Calculated properties

NiCaAs₂ (I4/mmm)
functional: r2SCAN
Bader volume averaged over Ca sites: 13.4 Å³
Bader volume averaged over Ni sites: 13.0 Å³
Bader volume averaged over As sites: 25.1 Å³

C₃₁H₂₆N₂O₄S₂ (P1)
functional: r2SCAN+rVV10
Bader volume averaged over C sites: 9.0 Å³
Bader volume averaged over H sites: 6.5 Å³
Bader volume averaged over O sites: 19.2 Å³
Bader volume averaged over N sites: 11.2 Å³
Bader volume averaged over S sites: 25.2 Å³

K3Sm(BO3)2 (Pnma)
functional: r2SCAN
Bader volume averaged over K sites: 19.3 Å³
Bader volume averaged over Sm sites: 15.1 Å³
Bader volume averaged over B sites: 1.8 Å³
Bader volume averaged over O sites: 17.0 Å³

V₂OsRbO₈ (C2/m)
functional: r2SCAN
Bader volume averaged over Rb sites: 27.1 Å³
Bader volume averaged over Os sites: 10.5 Å³
Bader volume averaged over V sites: 7.9 Å³
Bader volume averaged over O sites: 17.1 Å³

LuNH₃Cl₃ (P1̄)
functional: r2SCAN+rVV10
Bader volume averaged over Lu sites: 13.2 Å³
Bader volume averaged over N sites: 17.2 Å³
Bader volume averaged over H sites: 3.8 Å³
Bader volume averaged over Cl sites: 32.9 Å³

RhCoZrMg (P4mm)
functional: r2SCAN
Bader volume averaged over Mg sites: 5.6 Å³
Bader volume averaged over Zr sites: 13.3 Å³
Bader volume averaged over Co sites: 20.5 Å³
Bader volume averaged over Rh sites: 23.9 Å³

silica (SiO₂) (Ima2)
functional: r2SCAN
Bader volume averaged over Si sites: 2.7 Å³
Bader volume averaged over O sites: 18.5 Å³

LiBaBO3 (P21/c)
functional: r2SCAN
Bader volume averaged over Li sites: 2.9 Å³
Bader volume averaged over Ba sites: 23.4 Å³
Bader volume averaged over B sites: 1.6 Å³
Bader volume averaged over O sites: 15.9 Å³

C₁₀H₆Br₂Cl₂CuF₂N₂ (P2₁/c)
functional: r2SCAN+rVV10
Bader volume averaged over F sites: 15.9 Å³

C₁₂H₁₆B₂Mg (P2₁/c)
functional: r2SCAN+rVV10
Bader volume averaged over Mg sites: 5.6 Å³
Bader volume averaged over B sites: 3.6 Å³
Bader volume averaged over C sites: 13.5 Å³
Bader volume averaged over H sites: 7.2 Å³

CoBaGe (P4/nmm)
functional: r2SCAN+rVV10
Bader volume averaged over Ba sites: 41.1 Å³
Bader volume averaged over Co sites: 14.5 Å³
Bader volume averaged over Ge sites: 27.6 Å³

K8ThMo6O24 (P-1)
functional: r2SCAN
Bader volume averaged over K sites: 19.3 Å³
Bader volume averaged over Th sites: 17.2 Å³
Bader volume averaged over Mo sites: 11.0 Å³
Bader volume averaged over O sites: 17.2 Å³

GaFe₂YC (Cmcm)
functional: r2SCAN
Bader volume averaged over Y sites: 14.0 Å³
Bader volume averaged over Fe sites: 13.3 Å³
Bader volume averaged over Ga sites: 16.7 Å³
Bader volume averaged over C sites: 14.2 Å³

AgIrYCa (P4mm)
functional: r2SCAN
Bader volume averaged over Ca sites: 13.8 Å³
Bader volume averaged over Y sites: 15.1 Å³
Bader volume averaged over Ir sites: 29.9 Å³
Bader volume averaged over Ag sites: 29.9 Å³

PtCrSnO6 (P42nm)
functional: r2SCAN
Bader volume averaged over Pt sites: 12.2 Å³
Bader volume averaged over Cr sites: 7.1 Å³
Bader volume averaged over Sn sites: 9.7 Å³
Bader volume averaged over O sites: 11.4 Å³

Mg5Pd2 (Ibam)
functional: r2SCAN
Bader volume averaged over Mg sites: 7.3 Å³
Bader volume averaged over Pd sites: 46.6 Å³